First-principles data

Formula & Space group & System & Functional & Calculated E$_{gap}$ [eV] & measured \\
\hline
InBi & Pmmn & under biaxial strain of -3% in the (001) plane, other dimensions fixed & r2SCAN+D4 & 0.00 & - \\
Nb$_{2}$Ti$_{3}$N$_{5}$ & I4/mmm & - & PBEsol & 0.00 & - \\
NbTaP$_{2}$ & P$\bar{6}$m2 & - & optB88-vdW & 0.00 & - \\
Ba$_{3}$CdF$_{8}$ & Pm$\bar{3}$m & - & PBE+D3 & 4.65 & - \\
WNbP2Br2 & P-6m2 & - & rev-vdW-DF2 & 0.00 & - \\
SiO$_{2}$ & C2 & - & HSE06@PBE & 7.54 & SiO2 (amorphous, fused silica): band gap = 9.0 eV (298 K) \\
Pt$_{3}$Ni$_{5}$Si$_{4}$ & P3m1 & - & rSCAN & 0.00 & - \\
L12 AuCu$_{3}$ & Pm$\bar{3}$m & in the unit cell of PdCu$_{3}$ & PBE & 0.00 & unstrained AuCu3 (Pm-3m): band gap = 0 eV (a metal, no gap) \\
HfVTi2O8 & Cmm2 & +0.5% biaxial strain in the (100) plane & LAK & 0.58 & - \\
Ge$_{3}$Si$_{3}$N$_{8}$ & Pm & - & HSE06@PBE & 4.89 & - \\
Sn$_{2}$HfTiO$_{6}$ & Amm2 & - & PBEsol & 1.92 & - \\
Sr3HfTi2O9 & P-3m1 & - & HSE06 & 3.78 & - \\